With rVV10, we obtain for Ce1 H1 I2 (R3m, No. 160) a formation energy of -1.45 eV per atom.
With PET-OMat-S (machine-learned potential), we obtain for Co4 Ir1 Zr1 (F-43m, No. 216) a formation energy of -0.27 eV per atom.
Calculations on C2 Sc3 Y3 (C2/m, No. 12) (C2/m-type order, 61% pairs of dissimilar atoms) with TM (remark: doubtful: it includes the strain energy of another functional's geometry) yield a formation energy of -0.26 eV per atom.
With PET-MAD-S 1.6 (machine-learned potential), we obtain for S4 Sn1 Sr3 (Pm-3m, No. 221) a formation energy of -1.99 eV per atom.
With DFT (PBEsol), we obtain for C1 Sn1 Ti2 (Ama2, No. 40) a formation energy of 0.30 eV per atom.
Calculations on La4 P2 Sb1 Se1 (P2/m, No. 10) with DFT-LDA yield a formation energy of -1.65 eV per atom.
Calculations on Cr1 Ni7 (P4/mmm, No. 123) with DFT (PBEsol) yield a formation energy of 0.00 eV per atom.
With MACE-MPA-0 (machine-learned potential), we obtain for ordered ZrRhGa0.5Al0.5 (P-6m2, No. 187) a formation energy of -0.77 eV per atom.
With DFT (PBEsol), we obtain for In6 Ir1 Se1 Te1 (P-62c, No. 190) a formation energy of -0.13 eV per atom.
Calculations on Ag1 In1 Sn1 (F-43m, No. 216) with WC yield a formation energy of 0.13 eV per atom.
With DFT (PBEsol), we obtain for Cu1 In4 (I4_1/a, No. 88) a formation energy of 0.01 eV per atom.
With HSE06 hybrid DFT, we obtain for Ag2 S2 Si1 Te2 Zn1 (Cm, No. 8) a formation energy of -0.38 eV per atom.
Calculations on In2SiSTe2 (P3m1) with DFT (PBEsol) (remark: doubtful: it relaxed to a cell whose proportions differ from the given one's by over 8%) yield a formation energy of -0.15 eV per atom.
Calculations on ordered Sn0.75Si0.25 (Imm2, No. 44) with SevenNet-l3i5+D3(BJ) (machine-learned potential) yield a formation energy of 0.10 eV per atom.
Calculations on Mo2 Re1 S8 V1 (Imm2, No. 44) with r2SCAN+D3(BJ) yield a formation energy of -1.01 eV per atom.
With DFT (PBEsol), we obtain for tetragonal LaNbO4 a formation energy of -3.23 eV per atom.
Calculations on ordered Fe2Ga0.5Al0.5N (P-6m2, No. 187) with DFT (PBEsol) yield a formation energy of -0.23 eV per atom.
Calculations on Hf5Ru4Co (P4/mmm) with DFT (PBEsol) yield a formation energy of -0.68 eV per atom.
With DFT (PBEsol), we obtain for Cd5Hg2Se7 (R3m) a formation energy of -0.45 eV per atom.
With DFT (PBEsol), we obtain for Pd5 Sn1 (Pmmn, No. 59) a formation energy of -0.38 eV per atom.
With r2SCAN meta-GGA, we obtain for Li1 P1 Se1 Te1 (R3m, No. 160) a formation energy of -0.28 eV per atom.
Calculations on Te3 Zr1 (P4/nmm, No. 129) with r2SCAN meta-GGA yield a formation energy of -0.45 eV per atom.
Calculations on Cd5 Mg1 S2 Te4 (P3m1, No. 156) with r2SCAN meta-GGA yield a formation energy of -0.70 eV per atom.
Calculations on Ag2 Cd1 Se3 Sn1 Te1 (Ama2, No. 40) with HSE06 hybrid DFT (remark: doubtful: it includes the strain energy of another functional's geometry) yield a formation energy of -0.35 eV per atom.
With PET-OMat-S (machine-learned potential), we obtain for TaNbCr2Mo2 (Imm2) a formation energy of 0.01 eV per atom.
With r2SCAN+D3(BJ), we obtain for Hf3 S1 Se1 Te4 (P3m1, No. 156) a formation energy of -1.22 eV per atom.
Calculations on Cu4 Sb2 Sc1 (P4_2/mnm, No. 136) with DFT (PBEsol) yield a formation energy of -0.21 eV per atom.
Calculations on Co1 Hf1 Ni1 Si2 (Cccm, No. 66) with SCAN (remark: doubtful: it includes the strain energy of another functional's geometry) yield a formation energy of -0.74 eV per atom.
With DFT (PBEsol), we obtain for Fe1 Nb1 Rh2 (P4/mmm, No. 123) a formation energy of -0.20 eV per atom.
With BEEF-vdW, we obtain for Co1 Ru5 Ta2 (P4/mmm, No. 123) (remark: doubtful: it includes the strain energy of another functional's geometry) a formation energy of -0.18 eV per atom.
Calculations on Ag2 Ca1 O4 Sn1 (P2/m, No. 10) with r2SCAN meta-GGA yield a formation energy of -1.51 eV per atom.
With HSE06 hybrid DFT, we obtain for ordered Sc0.2Al0.8N (Immm, No. 71) (remark: doubtful: it includes the strain energy of another functional's geometry) a formation energy of -1.45 eV per atom.